Rb2CaCl2I2(100) surface [I4/mmm], 5.3 Å thick
functional: optB88-vdW
ionization potential (IP): 5.77 eV

Li2AgAsS4(100) surface [I-42m], 8.3 Å thick
functional: PBEsol
ionization potential (IP): 5.62 eV